Computed values

Q: What does transition-state theory on HSE06-D3(BJ)//r2SCAN+rVV10 give for the etch step (*Si)SiCl3 → *SiCl + SiCl2(g) (SiCl2 leaving; once the site has reacted with 2 HCl) on mono-Cl-terminated Si(100)-(2×1) (one Cl bonded to each dimer atom) (periodic surface cell, 1.18 nm² in area) (remark: r2SCAN+rVV10 missed its lab check on barriers; includes the strain of a crowded layer)?
A: The log10(k/s⁻¹) for barrier crossing at 25 °C is -15.3, the log10(k/s⁻¹) for barrier crossing at 250 °C is -3.1 and the log10(k/s⁻¹) for barrier crossing at 600 °C is 3.4.

Q: What does transition-state theory on rev-vdW-DF2//r2SCAN+rVV10 give for the reaction N-H* + AlEt3 → N-AlEt2* + C2H6 (first ligand exchange) on NH₂- and H-covered AlN(10-10), each outermost Al bearing one NH₂ and each outermost N one H (slab model with a 0.93 nm² lateral cell) (remark: r2SCAN+rVV10 missed its lab check on barriers)?
A: The log k (base 10, s⁻¹) referenced to the adsorbed state, T = 100 °C is -1.6, the log k (base 10, s⁻¹) referenced to the adsorbed state, T = 200 °C is 1.3, the log k (base 10, s⁻¹) referenced to the adsorbed state, T = 300 °C is 3.1 and the log k (base 10, s⁻¹) referenced to the adsorbed state, T = 400 °C is 4.4.